Calculated properties

r2SCAN gives an added Ni atom in a-Al₃O₃N (charge -1, mean over cells' lowest sites) (remark: this method missed its lab check; a learned potential made the glass) a distance from Ni to its nearest neighbor of 1.98 angstrom.